Simulation summary

According to GAM, the (110) face of Na₃LiWO₅ [P1̄] (8.7 Å slab) (remark: doubtful: it includes the strain energy of another functional's geometry) has a specific surface energy of 0.3 J m-2.

At the N12 level, WSnS₄ [P3̄m1] shows a computed energy gap between occupied and unoccupied states of 0.000 eV.

At the DFT-LDA level, the (100) surface of HgZnS2 [Pmn21] (9.8 Å film) shows a conduction band minimum below the vacuum level of 4.9 eV.

According to rev-vdW-DF2, a substitutional aluminum impurity at the gallium site in Sr₅Ga₂Bi [Fmmm] (1/8 substitution) (remark: doubtful: it includes the strain energy of another functional's geometry) has a ΔE_sub of 0.5 eV.

According to DFT-LDA, Cd₄HgSeTe₄ [P1] has an electron effective mass of 0.03 m_0.

At the r2SCAN meta-GGA level, a substitutional iodine impurity at the tellurium site in CuGa₂Te₄ [P4̄2m] (1/16 substitution) shows an a-axis lattice constant of 5.800 Å, a cell parameter along the c axis of 6.199 Å, a mean distance between the dopant and its 3 nearest neighbours of 2.771 Å and a relative variation of the volume per atom of 0.893 %.

According to DFT-LDA, a substitutional lead impurity at the gallium site in La₂GaAl₅ [Amm2] (1/4 substitution) (remark: doubtful: it includes the strain energy of another functional's geometry) has a ΔE_sub of 0.5 eV.

According to r2SCAN meta-GGA, a substitutional cadmium impurity at the gallium site (site 4 of 6) in a sheet of Ga₃SeS₂ (1/18 substitution) has a conduction band minimum below the vacuum level of 5.5 eV.

At the vdW-DF2 level, a substitutional manganese impurity at the nickel site (site 1 of 4) in Ti₄Ni₄Ge₃Si₅ [Pm] (1/8 substitution) shows a density of states N(E) averaged over approximately EF ± 0.4 eV of 0.682 states/eV per atom.

At the DFT-LDA level, the (11-20) surface of Al4PAs3 [P3m1] (7.9 Å film) shows a conduction band minimum below the vacuum level of 3.9 eV.

At the EAM (force field) level, Ta5Pt [C2/m] shows a polycrystalline shear modulus in the Voigt-Reuss-Hill approximation of 61.51 GPa, a Hill-averaged Young's modulus of 166.6 GPa, a VRH Poisson's ratio of 0.354, a longitudinal acoustic velocity (polycrystalline average) of 3.992 km/s, an isotropic aggregate VS of 1.899 km/s and a Debye temperature from elastic constants of 243.3 K.

According to DFT (PBEsol), Ca4Fe4P4C3N [I4mm] has a formation energy per atom of -0.5 eV/atom.